Relaxed structures from a DFT study of these cases:
- tetrakis(dimethylamido)titanium adsorbed on a full inhibitor layer of acetylacetone (enol) (bound by Hacac + OH* → C5H7O2* + H2O; 2.0 per nm²) on amorphous TiO2 with 4.1 OH per nm²
- the reaction [C5H7O2]* + Ti(NMe2)4 → NMe2* + [C5H7O2]Ti(NMe2)3* (Ti(NMe2)4 = tetrakis(dimethylamido)titanium) at a full inhibitor layer of acetylacetone (enol) (bound by Hacac + OH* → C5H7O2* + H2O; 2.0 per nm²) on amorphous TiO2 with 4.1 OH per nm²
- the reaction O-H* + Ti(NMe2)4 → O-Ti(NMe2)3* + HNMe2 (Ti(NMe2)4 = tetrakis(dimethylamido)titanium) at a full inhibitor layer of acetylacetone (enol) (bound by Hacac + OH* → C5H7O2* + H2O; 2.0 per nm²) on amorphous TiO2 with 4.1 OH per nm²
- tetrakis(dimethylamido)titanium adsorbed on a full inhibitor layer of acetylacetone (enol) (bound by Hacac + OH* → C5H7O2* + H2O; 2.0 per nm²), less one molecule per cell, on amorphous TiO2 with 4.1 OH per nm²
- the reaction O-H* + Ti(NMe2)4 → O-Ti(NMe2)3* + HNMe2 (Ti(NMe2)4 = tetrakis(dimethylamido)titanium) at a full inhibitor layer of acetylacetone (enol) (bound by Hacac + OH* → C5H7O2* + H2O; 2.0 per nm²), less one molecule per cell, on amorphous TiO2 with 4.1 OH per nm²
- the reaction [C5H7O2]* + Ti(NMe2)4 → NMe2* + [C5H7O2]Ti(NMe2)3* (Ti(NMe2)4 = tetrakis(dimethylamido)titanium) at a full inhibitor layer of acetylacetone (enol) (bound by Hacac + OH* → C5H7O2* + H2O; 2.0 per nm²), less one molecule per cell, on amorphous TiO2 with 4.1 OH per nm²

They can include metastable forms and reference structures, such as a clean host or a free molecule. Learned potentials proposed many of the starting structures, and made any amorphous part.

A slab (C10H18O77Ti36), relaxed in r2SCAN+rVV10 with the first 47 atoms held:
141
Lattice="13 0 0 -6.5 11.2583 0 0 0 27.5" pbc="T T F"
O 7.145 3.862 6
O -3.152 5.491 6.403
O 4.19 3.112 6.476
O 3.922 0.177 6.751
Ti 8.773 4.061 6.781
O -2.293 8.465 6.923
O 9.6 2.466 7.042
Ti 5.65 3.967 7.069
Ti -2.344 6.75 7.476
Ti 3.905 1.723 7.724
O 5.365 5.664 7.66
Ti -2.189 10.043 7.885
O -0.652 6.258 7.987
Ti 9.406 1.253 8.396
O 8.118 4.448 8.43
O 4.618 8.38 8.356
O 4.009 11.092 8.418
O 5.609 2.754 8.466
O 7.615 0.843 8.588
O 2.293 1.978 8.579
O -0.467 9.516 8.633
O -3.709 9.711 8.83
Ti 5.281 6.845 9.042
O 4.681 0.531 9.054
O -3.212 6.684 9.059
O 7.301 7.459 9.077
O 1.489 4.777 9.332
O 6.505 10.214 9.357
Ti 4.756 9.804 9.48
Ti 6.247 1.338 9.596
Ti 8.244 5.801 9.605
Ti 0.101 5.889 9.558
Ti -5.105 9.102 9.731
O 9.809 2.031 9.945
O 3.756 6.204 9.909
Ti 1.299 1.832 10.098
Ti 0.307 9.35 10.187
O 2.165 9.78 10.227
O -0.526 1.768 10.281
O 6.402 5.481 10.282
O 0.693 7.411 10.531
Ti 2.87 4.807 10.566
O -1.097 5.112 10.661
O 4.293 3.589 10.766
O 5.373 8.192 10.752
O -0.17 11.157 10.923
O 1.778 0.325 10.963
O 6.779 2.566 11.093
Ti 10.989 1.433 11.198
O 8.902 5.033 11.154
O -1.405 8.992 11.245
O 1.802 3.085 11.344
O 4.38 10.743 11.259
Ti 5.803 4.261 11.444
O -4.4 8.782 11.44
Ti -2.453 4.957 11.836
Ti 2.679 10.111 11.945
O 1.944 5.522 12.1
O 8.777 0.71 12.175
O 10.704 3.061 12.16
O 4.658 5.588 12.313
Ti 1.505 7.304 12.305
O 3.115 8.14 12.336
Ti -2.832 8.588 12.33
Ti 5.08 7.507 12.37
O 0.927 9.34 12.401
O -2.461 6.77 12.515
Ti -0.746 10.386 12.637
Ti 2.16 0.099 12.741
Ti 7.459 1.814 12.678
O -2.693 10.615 12.751
O 6.793 6.985 12.991
O 11.933 1.2 13.109
Ti 1.879 3.412 13.213
O 6.286 3.934 13.346
O 5.514 9.065 13.335
O 6.267 0.709 13.485
O 2.203 1.67 13.588
O -5.544 10.384 13.699
O -2.192 4.774 13.793
Ti -1.451 3.025 13.889
O 0.534 6.881 13.914
O -1.173 9.036 13.88
Ti 5.449 10.824 13.932
O 0.274 3.674 13.979
H 0.307 5.944 14.035
Ti 7.289 8.373 14.016
O 3.516 10.493 14.021
O 8.35 2.635 14.115
O -3.809 8.177 14.06
O 3.236 4.085 14.228
Ti 4.755 5.04 14.154
Ti -2.948 6.462 14.415
O 4.432 6.836 14.464
H 7.12 0.369 14.931
Ti 7.433 4.21 15.045
O 8.529 5.606 15.007
O 1.37 9.015 15.186
Ti -0.339 8.222 15.315
O 10.764 2.447 15.387
O 7.868 0.374 15.563
O -1.7 6.922 15.566
O 6.575 8.119 15.644
Ti 2.714 10.072 15.613
O 5.864 4.878 15.661
O 5.738 11.044 15.719
Ti 9.03 1.914 15.781
H 6.134 10.267 16.146
Ti 4.893 7.425 16.178
O 3.903 8.879 16.448
O 8.086 3.215 16.531
O -0.945 9.698 16.469
H 2.522 3.478 16.645
O 3.49 6.038 16.722
O 9.815 0.386 16.82
H 10.789 0.38 16.817
H 5.509 0.933 16.967
O 0.422 7.491 17.101
H 1.425 4.687 17.287
C 2.346 4.141 17.499
C -0.323 10.231 17.455
C 3.491 5.097 17.577
C 5.715 0.337 17.856
O 5.667 6.892 17.906
C 0.911 8.191 18.033
C 0.678 9.576 18.168
H 4.779 0.242 18.414
H 2.243 3.538 18.399
H 6.45 0.845 18.479
C 4.506 4.94 18.53
C 5.55 5.849 18.645
H 2.808 7.61 18.753
H 1.137 10.094 19
H 7.552 5.405 19.122
H 1.523 6.445 19.098
C 1.763 7.505 19.057
H 4.464 4.101 19.209
C 6.633 5.663 19.657
H 1.651 7.959 20.04
H 6.818 6.603 20.178
H 6.403 4.874 20.369

A slab (C18H42N4O77Ti37), relaxed in r2SCAN+rVV10 with the first 47 atoms held:
178
Lattice="13 0 0 -6.5 11.2583 0 0 0 30" pbc="T T F"
O 7.145 3.862 6
O -3.152 5.491 6.403
O 4.19 3.112 6.476
O 3.922 0.177 6.751
Ti 8.773 4.061 6.781
O -2.293 8.465 6.923
O 9.6 2.466 7.042
Ti 5.65 3.967 7.07
Ti -2.344 6.75 7.475
Ti 3.905 1.723 7.724
O 5.365 5.664 7.66
Ti -2.189 10.043 7.885
O -0.652 6.258 7.987
Ti 9.406 1.253 8.396
O 8.118 4.448 8.43
O 4.618 8.38 8.356
O 4.009 11.092 8.418
O 5.609 2.754 8.466
O 7.615 0.843 8.588
O 2.293 1.978 8.579
O -0.467 9.516 8.633
O -3.709 9.711 8.83
Ti 5.281 6.845 9.042
O 4.681 0.531 9.054
O -3.212 6.684 9.059
O 7.301 7.459 9.077
O 1.489 4.777 9.332
O 6.505 10.214 9.357
Ti 4.756 9.804 9.48
Ti 6.247 1.338 9.596
Ti 8.244 5.801 9.605
Ti 0.101 5.889 9.558
Ti -5.105 9.102 9.731
O 9.809 2.031 9.945
O 3.756 6.204 9.909
Ti 1.299 1.832 10.098
Ti 0.307 9.35 10.187
O 2.165 9.78 10.227
O -0.526 1.768 10.281
O 6.402 5.481 10.282
O 0.693 7.411 10.531
Ti 2.87 4.807 10.566
O -1.097 5.112 10.661
O 4.293 3.589 10.766
O 5.373 8.192 10.752
O -0.17 11.157 10.923
O 1.778 0.325 10.963
O 6.773 2.577 11.082
Ti 10.994 1.418 11.2
O 8.911 5.035 11.155
O 4.37 10.742 11.235
O 1.791 3.089 11.342
O -1.393 8.98 11.273
O -4.428 8.753 11.446
Ti 5.789 4.282 11.45
Ti -2.443 4.944 11.839
Ti 2.7 10.099 11.942
O 1.933 5.518 12.103
O 8.78 0.678 12.195
O 10.708 3.039 12.168
O 4.639 5.621 12.302
Ti 1.501 7.306 12.303
O 3.114 8.145 12.347
Ti -2.863 8.571 12.314
Ti 5.085 7.565 12.399
O 0.931 9.331 12.404
O -2.442 6.764 12.506
Ti 7.429 1.769 12.636
Ti -0.751 10.357 12.647
Ti 2.171 0.112 12.738
O -2.707 10.57 12.751
O 6.798 6.968 12.953
O 11.973 1.182 13.162
Ti 1.877 3.437 13.215
O 6.243 3.965 13.344
O 5.559 9.084 13.385
O 6.207 0.713 13.459
O 2.253 1.691 13.568
O -5.493 10.392 13.732
O -2.131 4.775 13.783
Ti -1.446 2.974 13.881
O 0.496 6.868 13.889
O 0.287 3.633 14.024
H 0.236 5.936 13.987
O -3.77 8.174 14.046
Ti 7.311 8.354 13.961
O -1.107 9.111 13.994
O 8.274 2.631 14.06
Ti 4.739 5.077 14.131
O 3.598 10.508 14.092
O 3.22 4.121 14.241
Ti 5.557 10.875 14.17
Ti -2.904 6.441 14.407
O 4.431 6.869 14.47
H 7.078 0.283 14.862
Ti 7.413 4.227 15.006
O 8.572 5.578 14.988
O 1.469 8.901 15.201
O 10.651 2.424 15.322
Ti -0.261 8.199 15.346
H -3.27 10.322 15.325
O 7.834 0.292 15.483
H 2.309 0.565 15.633
O 5.881 4.961 15.631
O -1.693 6.942 15.579
O 6.684 8.032 15.606
Ti 2.77 10.038 15.623
Ti 8.931 1.872 15.711
O 5.931 11.183 15.861
C -3.714 10.96 16.095
Ti 4.992 7.416 16.166
H -5.387 9.839 16.223
O 4.022 8.885 16.422
O 8.006 3.18 16.484
O -0.727 9.635 16.635
H 3.599 0.049 16.726
H 2.948 3.284 16.704
O 9.711 0.399 16.815
H 0.133 2.68 16.75
O 3.616 6.057 16.803
H -3.514 8.462 16.821
N -4.71 10.215 16.888
H 10.647 0.627 17.018
H -1.365 3.524 17.14
H 1.732 4.505 17.055
O 0.48 7.281 17.08
H 5.799 0.803 17.306
C 2.631 4.029 17.444
C -4.126 9.022 17.534
C -0.574 2.895 17.559
C 3.715 5.046 17.568
C 0.012 10.063 17.594
Ti 0.114 0.18 17.855
O 5.866 6.878 17.887
H 8.065 8.384 17.888
C 6.256 0.197 18.086
N 11.901 1.67 18.136
C 1.016 7.875 18.051
C 0.966 9.278 18.231
H -0.043 3.481 18.323
H 7.189 0.663 18.407
H 2.431 3.507 18.378
H -3.491 9.308 18.372
C 4.784 4.861 18.452
C 5.822 5.78 18.55
H 3.949 10.186 18.465
H -3.228 11.233 18.483
H 9.999 2.454 18.591
H 7.837 5.228 18.773
H 5.584 0.163 18.948
N 1.491 0.968 19.03
H 1.433 6.002 18.988
H 2.77 7.165 19.02
C 10.849 1.959 19.084
H 4.817 3.964 19.054
C 1.687 7.052 19.11
H 4.499 8.656 19.148
H 1.49 9.705 19.077
N 5.961 10.166 19.098
C 2.887 0.658 19.224
H 3.507 1.57 19.192
C 4.582 9.746 19.231
C 7.003 5.507 19.426
H 10.485 1.047 19.555
H 11.188 2.647 19.874
H 7.297 6.409 19.962
H 0.071 2.113 20.104
H 6.82 4.693 20.124
H 1.403 7.395 20.106
H -5.206 9.904 20.098
H 3.059 0.207 20.217
C 1.101 1.787 20.166
H 6.664 8.543 20.218
C 6.745 9.638 20.196
H 4.195 10.038 20.22
H 1.746 2.676 20.263
H 1.222 1.222 21.104
H 6.375 10.013 21.161

A slab (C16H35N3O77Ti37), relaxed in r2SCAN+rVV10 with the first 47 atoms held:
168
Lattice="13 0 0 -6.5 11.2583 0 0 0 30" pbc="T T F"
O 7.145 3.862 6
O -3.152 5.491 6.403
O 4.19 3.112 6.476
O 3.922 0.177 6.751
Ti 8.773 4.061 6.781
O -2.293 8.465 6.923
O 9.6 2.466 7.042
Ti 5.65 3.967 7.07
Ti -2.344 6.75 7.475
Ti 3.905 1.723 7.724
O 5.365 5.664 7.66
Ti -2.189 10.043 7.885
O -0.652 6.258 7.987
Ti 9.406 1.253 8.396
O 8.118 4.448 8.43
O 4.618 8.38 8.356
O 4.009 11.092 8.418
O 5.609 2.754 8.466
O 7.615 0.843 8.588
O 2.293 1.978 8.579
O -0.467 9.516 8.633
O -3.709 9.711 8.83
Ti 5.281 6.845 9.042
O 4.681 0.531 9.054
O -3.212 6.684 9.059
O 7.301 7.459 9.077
O 1.489 4.777 9.332
O 6.505 10.214 9.357
Ti 4.756 9.804 9.48
Ti 6.247 1.338 9.596
Ti 8.244 5.801 9.605
Ti 0.101 5.889 9.558
Ti -5.105 9.102 9.731
O 9.809 2.031 9.945
O 3.756 6.204 9.909
Ti 1.299 1.832 10.098
Ti 0.307 9.35 10.187
O 2.165 9.78 10.227
O -0.526 1.768 10.281
O 6.402 5.481 10.282
O 0.693 7.411 10.531
Ti 2.87 4.807 10.566
O -1.097 5.112 10.661
O 4.293 3.589 10.766
O 5.373 8.192 10.752
O -0.17 11.157 10.923
O 1.778 0.325 10.963
O 6.775 2.571 11.071
Ti 10.992 1.427 11.199
O 8.902 5.046 11.159
O 1.811 3.086 11.335
O -1.395 8.989 11.281
O 4.378 10.737 11.257
Ti 5.801 4.266 11.45
O -4.415 8.748 11.434
Ti -2.453 4.964 11.837
Ti 2.68 10.113 11.952
O 10.691 3.063 12.148
O 1.947 5.512 12.107
O 8.766 0.694 12.175
Ti 1.501 7.303 12.304
Ti -2.863 8.582 12.324
O 4.657 5.589 12.358
Ti 5.084 7.513 12.367
O 3.116 8.119 12.36
O 0.93 9.33 12.406
O -2.441 6.775 12.524
Ti -0.752 10.375 12.648
Ti 2.158 0.123 12.741
Ti 7.432 1.805 12.658
O -2.708 10.591 12.766
O 6.794 6.973 12.974
O 11.923 1.208 13.113
Ti 1.873 3.455 13.2
O 6.323 3.911 13.313
O 5.498 9.027 13.373
O 6.24 0.719 13.476
O 2.165 1.699 13.584
O -5.555 10.391 13.651
O -2.22 4.766 13.795
Ti -1.466 3.008 13.864
O 0.248 3.72 13.91
O 0.486 6.86 13.883
H 0.249 5.921 13.983
O -3.791 8.187 14.043
Ti 7.29 8.378 13.981
O -1.11 9.121 13.995
O 3.523 10.469 14.036
Ti 5.459 10.823 13.98
O 8.351 2.587 14.098
Ti 4.767 5.01 14.188
O 3.224 4.087 14.263
Ti -2.952 6.456 14.418
O 4.453 6.747 14.667
H 7.124 0.275 14.935
Ti 7.478 4.164 15.018
O 8.528 5.611 15.033
O 1.465 8.892 15.185
Ti -0.284 8.185 15.337
O 10.737 2.426 15.362
O 7.878 0.281 15.556
O -1.721 6.95 15.575
O 6.653 8.083 15.61
Ti 2.758 9.998 15.626
H -2.806 11.124 15.589
O 5.896 4.705 15.658
O 5.747 11.034 15.703
Ti 9.023 1.855 15.753
H 0.642 2.096 15.831
H 2.714 1.268 16.05
Ti 5.035 7.433 16.307
C 3.142 0.335 16.416
H -3.388 8.94 16.361
O 8.116 3.165 16.518
O 3.971 8.842 16.506
H -0.391 3.291 16.633
O -0.676 9.581 16.675
O 9.819 0.366 16.822
H 10.788 0.444 16.76
C 0.442 2.595 16.782
N -4.385 10.708 16.913
H 1.328 3.19 17.03
H 3.534 3.413 17.029
O 0.519 7.207 17.003
H 3.874 0.572 17.197
C -3.889 9.38 17.229
O 4.079 5.953 17.272
Ti -6.192 11.062 17.314
H 6.104 0.777 17.401
H -4.709 8.714 17.51
C 0.083 9.97 17.637
N 0.13 1.624 17.809
O 6.273 7.209 17.923
C 4.542 4.993 17.988
C 1.089 7.763 17.975
H -3.155 9.41 18.05
C 3.71 3.756 18.051
C 6.322 0.074 18.202
C 1.061 9.164 18.204
H 8.669 5.92 18.328
H 2.735 3.971 18.491
H 4.195 2.967 18.623
C 5.763 5.04 18.649
C 6.598 6.153 18.557
H 4.161 10.435 18.601
H 1.744 5.865 18.668
H 7.176 0.429 18.777
H 5.449 0.028 18.86
H -1.192 2.846 18.898
N 6.232 10.213 18.915
C -0.282 2.245 19.044
C 1.746 6.897 19.005
H 1.619 9.551 19.047
C 7.971 6.12 19.149
H 6.102 4.168 19.188
H 2.77 7.226 19.182
C 4.859 10.039 19.335
H 0.494 2.926 19.426
H 4.63 8.972 19.475
H 8.239 7.089 19.569
H -4.817 9.843 19.615
H -0.48 1.489 19.803
H 8.082 5.334 19.894
H 1.199 6.98 19.948
C 7.146 9.759 19.938
H 6.947 8.71 20.199
H 4.678 10.545 20.296
H -5.973 10.352 20.857

A slab (C10H18O77Ti36), relaxed in r2SCAN+rVV10 with the first 47 atoms held:
141
Lattice="13 0 0 -6.5 11.2583 0 0 0 27.5" pbc="T T F"
O 7.145 3.862 6
O -3.152 5.491 6.403
O 4.19 3.112 6.476
O 3.922 0.177 6.751
Ti 8.773 4.061 6.781
O -2.293 8.465 6.923
O 9.6 2.466 7.042
Ti 5.65 3.967 7.069
Ti -2.344 6.75 7.476
Ti 3.905 1.723 7.724
O 5.365 5.664 7.66
Ti -2.189 10.043 7.885
O -0.652 6.258 7.987
Ti 9.406 1.253 8.396
O 8.118 4.448 8.43
O 4.618 8.38 8.356
O 4.009 11.092 8.418
O 5.609 2.754 8.466
O 7.615 0.843 8.588
O 2.293 1.978 8.579
O -0.467 9.516 8.633
O -3.709 9.711 8.83
Ti 5.281 6.845 9.042
O 4.681 0.531 9.054
O -3.212 6.684 9.059
O 7.301 7.459 9.077
O 1.489 4.777 9.332
O 6.505 10.214 9.357
Ti 4.756 9.804 9.48
Ti 6.247 1.338 9.596
Ti 8.244 5.801 9.605
Ti 0.101 5.889 9.558
Ti -5.105 9.102 9.731
O 9.809 2.031 9.945
O 3.756 6.204 9.909
Ti 1.299 1.832 10.098
Ti 0.307 9.35 10.187
O 2.165 9.78 10.227
O -0.526 1.768 10.281
O 6.402 5.481 10.282
O 0.693 7.411 10.531
Ti 2.87 4.807 10.566
O -1.097 5.112 10.661
O 4.293 3.589 10.766
O 5.373 8.192 10.752
O -0.17 11.157 10.923
O 1.778 0.325 10.963
O 6.784 2.566 11.087
Ti 10.988 1.43 11.194
O 8.901 5.036 11.156
O 1.804 3.085 11.343
O -1.401 8.993 11.251
O 4.386 10.737 11.266
Ti 5.806 4.259 11.443
O -4.386 8.785 11.433
Ti -2.456 4.965 11.835
Ti 2.677 10.112 11.949
O 10.705 3.071 12.146
O 1.943 5.52 12.1
O 8.779 0.72 12.164
O 4.668 5.576 12.322
Ti 1.506 7.301 12.305
O 3.113 8.136 12.337
Ti -2.829 8.59 12.336
Ti 5.088 7.504 12.377
O 0.93 9.345 12.407
O -2.452 6.769 12.529
Ti -0.744 10.389 12.639
Ti 2.153 0.088 12.739
Ti 7.468 1.827 12.676
O -2.694 10.618 12.755
O 6.804 6.987 12.972
O 11.914 1.206 13.089
Ti 1.868 3.407 13.209
O 6.316 3.917 13.339
O 5.49 9.027 13.395
O 6.278 0.719 13.478
O 2.17 1.664 13.584
O -5.568 10.374 13.675
O -2.231 4.76 13.806
Ti -1.475 3.041 13.879
O 0.53 6.884 13.913
O -1.171 9.044 13.884
Ti 5.448 10.836 13.911
O 0.247 3.671 13.964
H 0.302 5.947 14.033
Ti 7.274 8.361 14.034
O 3.501 10.497 14.009
O 8.389 2.623 14.126
O -3.812 8.181 14.062
O 3.228 4.071 14.221
Ti 4.755 5.021 14.161
Ti -2.969 6.472 14.421
O 4.434 6.802 14.48
H 7.13 0.381 14.908
Ti 7.44 4.192 15.044
O 8.512 5.604 15.015
O 1.362 9.006 15.205
Ti -0.346 8.222 15.323
O 10.811 2.396 15.419
O 7.866 0.375 15.555
O -1.709 6.915 15.56
O 6.598 8.011 15.644
Ti 2.713 10.064 15.603
O 12.201 0.006 15.65
O 5.858 4.81 15.666
H 11.966 0.947 15.774
Ti 9.038 1.897 15.793
Ti 4.9 7.432 16.188
O 3.915 8.899 16.429
O 8.113 3.199 16.539
O -0.972 9.683 16.479
H 2.534 3.457 16.663
O 3.485 6.048 16.727
O 9.726 0.335 16.898
H 10.656 0.237 17.137
O 0.396 7.465 17.1
H 5.842 0.993 17.159
H 1.423 4.694 17.226
C 2.331 4.149 17.487
C -0.415 10.178 17.524
C 3.479 5.102 17.575
C 5.593 0.269 17.937
O 5.651 6.89 17.922
H 4.505 0.241 18.022
C 0.836 8.139 18.074
C 0.554 9.508 18.263
H 2.194 3.577 18.403
C 4.49 4.933 18.53
C 5.535 5.841 18.652
H 2.729 7.528 18.782
H 6.029 0.594 18.879
H 7.536 5.385 19.114
H 1.432 6.378 19.12
C 1.683 7.436 19.089
H 0.959 9.997 19.137
H 4.449 4.087 19.2
C 6.622 5.642 19.657
H 1.579 7.88 20.077
H 6.814 6.575 20.187
H 6.392 4.846 20.361

A slab (C18H42N4O77Ti37), relaxed in r2SCAN+rVV10 with the first 47 atoms held:
178
Lattice="13 0 0 -6.5 11.2583 0 0 0 30" pbc="T T F"
O 7.145 3.862 6
O -3.152 5.491 6.403
O 4.19 3.112 6.476
O 3.922 0.177 6.751
Ti 8.773 4.061 6.781
O -2.293 8.465 6.923
O 9.6 2.466 7.042
Ti 5.65 3.967 7.07
Ti -2.344 6.75 7.475
Ti 3.905 1.723 7.724
O 5.365 5.664 7.66
Ti -2.189 10.043 7.885
O -0.652 6.258 7.987
Ti 9.406 1.253 8.396
O 8.118 4.448 8.43
O 4.618 8.38 8.356
O 4.009 11.092 8.418
O 5.609 2.754 8.466
O 7.615 0.843 8.588
O 2.293 1.978 8.579
O -0.467 9.516 8.633
O -3.709 9.711 8.83
Ti 5.281 6.845 9.042
O 4.681 0.531 9.054
O -3.212 6.684 9.059
O 7.301 7.459 9.077
O 1.489 4.777 9.332
O 6.505 10.214 9.357
Ti 4.756 9.804 9.48
Ti 6.247 1.338 9.596
Ti 8.244 5.801 9.605
Ti 0.101 5.889 9.558
Ti -5.105 9.102 9.731
O 9.809 2.031 9.945
O 3.756 6.204 9.909
Ti 1.299 1.832 10.098
Ti 0.307 9.35 10.187
O 2.165 9.78 10.227
O -0.526 1.768 10.281
O 6.402 5.481 10.282
O 0.693 7.411 10.531
Ti 2.87 4.807 10.566
O -1.097 5.112 10.661
O 4.293 3.589 10.766
O 5.373 8.192 10.752
O -0.17 11.157 10.923
O 1.778 0.325 10.963
O 6.783 2.57 11.038
Ti 10.988 1.428 11.191
O 8.9 5.028 11.151
O 1.809 3.081 11.346
O -1.404 8.995 11.267
O 4.4 10.725 11.282
Ti 5.812 4.257 11.439
O -4.378 8.775 11.418
Ti -2.46 4.963 11.832
Ti 2.661 10.151 11.953
O 8.76 0.732 12.122
O 10.712 3.073 12.135
O 1.955 5.526 12.092
Ti 1.512 7.301 12.302
Ti -2.845 8.592 12.343
O 4.713 5.592 12.375
Ti 5.085 7.509 12.379
O 3.127 8.119 12.374
O 0.93 9.348 12.411
O -2.481 6.768 12.533
Ti -0.753 10.395 12.631
Ti 2.135 0.081 12.74
Ti 7.434 1.856 12.652
O -2.71 10.615 12.766
O 6.817 7.004 13.018
O 11.923 1.209 13.069
Ti 1.87 3.4 13.217
O 6.43 3.851 13.256
O 6.256 0.742 13.454
O 5.454 8.963 13.514
O 2.148 1.646 13.604
O -5.597 10.328 13.638
O -2.265 4.747 13.811
Ti -1.472 3.039 13.87
O 0.237 3.691 13.948
O 0.482 6.854 13.872
O -1.172 9.069 13.908
Ti 5.438 10.823 13.868
H 0.259 5.914 13.981
O 3.488 10.519 13.957
O 8.448 2.557 14.096
O -3.851 8.188 14.063
Ti 7.24 8.331 14.126
O 3.195 4.105 14.216
Ti 4.777 5.017 14.221
Ti -3.028 6.453 14.407
O 4.565 6.677 14.755
H 7.114 0.345 14.9
Ti 7.478 4.087 14.994
O 8.446 5.593 14.999
O 1.379 8.915 15.18
Ti -0.339 8.191 15.292
O 10.853 2.362 15.414
O 7.858 0.313 15.533
O -1.771 6.939 15.526
Ti 2.718 10.004 15.545
O 12.217 0.027 15.592
O 5.861 4.452 15.64
H 11.952 0.966 15.708
Ti 9.074 1.821 15.748
O 6.687 7.996 15.843
O 3.929 8.86 16.294
H -4.903 10.555 16.378
O 8.169 3.11 16.517
Ti 5.052 7.479 16.543
H -4.033 9.007 16.491
H 2.713 3.453 16.589
O -0.836 9.618 16.552
O 9.738 0.278 16.839
O 0.349 7.245 17.018
C -4.242 9.943 17.009
H 10.673 0.192 17.062
H -3.286 10.474 17.107
H 1.669 4.747 17.176
O 3.748 6.11 17.16
H 6.18 0.816 17.32
H -2.713 5.581 17.294
C 2.514 4.113 17.44
H 8.61 5.104 17.581
C -0.269 9.982 17.645
C 3.742 4.938 17.668
H 5.702 10.355 17.72
H -1.953 7.669 17.88
C 9.467 5.596 18.022
O 6.356 6.17 17.965
C 5.916 0.109 18.109
C 0.653 7.758 18.128
H 4.839 0.194 18.275
H 2.281 3.487 18.302
N -4.828 9.693 18.314
C 4.806 4.434 18.405
N -3.846 6.947 18.419
C 0.526 9.136 18.412
N 5.413 8.428 18.513
C 5.175 9.87 18.541
H 4.101 10.069 18.47
C 6.026 5.092 18.582
H 1.128 0.444 18.658
C -2.603 7.628 18.757
Ti 7.533 7.945 18.752
H 4.683 3.473 18.888
H 9.805 4.998 18.887
H 1.994 6.309 18.926
H 6.444 0.365 19.025
H 7.59 3.734 19.018
H 3.434 8.016 19.116
H -2.781 8.638 19.122
C -4.808 10.879 19.128
C 1.077 6.818 19.217
H 0.301 6.058 19.328
H -3.777 11.243 19.272
H 0.877 9.497 19.368
C 6.992 4.481 19.549
H -2.062 7.075 19.543
C 4.459 7.844 19.464
H 5.518 10.323 19.48
H 4.605 6.774 19.597
H 7.664 5.232 19.953
H -5.235 10.698 20.113
H 1.231 7.326 20.167
H 6.459 3.98 20.355
H 4.54 8.317 20.448
N 7.625 7.878 20.675
H 9.18 6.472 20.84
H 6.181 9.381 21.014
C 8.588 7.135 21.465
C 6.858 8.729 21.561
H -3.725 7.812 21.995
H 8.08 6.532 22.234
H 7.523 9.369 22.16
H 6.258 8.138 22.269
